Simulation summary

Nb3NiSi3 in No. 71, temperature: 1600 | PET-MAD, by classical dynamics | linear thermal expansivity α averaged over 300–1600 K in MD with a foundation potential 8.5 ppm/°C